{"compound": "zero-bias MIM junction of FE HfO2(001) (Pca2_1) with Mo(110) on both sides", "system": "8 cation planes thick, bcc Mo strained to fit the film, abrupt single-domain model, polarization counted from cubic fluorite, with 1 O removed for each outermost cation at its top interface", "method": "LDA on r²SCAN+rVV10 geometries", "remark": "not checked against measurements; such voltages were far off in lab checks, mostly with the wrong sign", "built-in voltage (top electron barrier minus bottom, at zero displacement field) [V]": -0.81}